Simulation summary

At the PBEsol on rescaled r2SCAN geometries level, vacancy-trapped boron in Cu [Fm-3m] (nearest neighbors of B: 12 Cu) (remark: not checked against measurements) shows a vacancy trapping energy of interstitial boron neglecting zero-point energy (positive when trapping is favorable) of 1.20 eV and a B–vacancy binding energy (relative to interstitial B, positive for attraction, with r2SCAN ZPE correction) of 1.29 eV.

At the r2SCAN level, the bound B–vacancy pair, with the vacancy on the Ti site, in AlTi [P4/mmm] (boron with 4 Ti and 8 Al in its coordination shell) (remark: not checked against measurements; run without spin, though r2SCAN would give the crystal moments; it has a very soft mode at the vacancy, so its vibrations are rough) shows an E_bind(B_i–vacancy) incl. ZPE (attraction positive) of 0.32 eV.

According to r2SCAN+rVV10 on rescaled r2SCAN geometries, vacancy-trapped boron in Ti [P63/mmc] (nearest neighbors of B: 12 Ti) (remark: not checked against measurements) has a vacancy trapping energy of interstitial boron neglecting zero-point energy (positive when trapping is favorable) of 1.21 eV and a B–vacancy binding energy (relative to interstitial B, positive for attraction, with r2SCAN ZPE correction) of 1.28 eV.

At the RPBE on rescaled r2SCAN geometries level, B trapped at a vacancy of Si in Ni3Si [Pm-3m] (B next to 12 Ni) (remark: not checked against measurements) shows a vacancy trapping energy of interstitial boron neglecting zero-point energy (positive when trapping is favorable) of 1.78 eV and a B–vacancy binding energy (relative to interstitial B, positive for attraction, with r2SCAN ZPE correction) of 1.89 eV.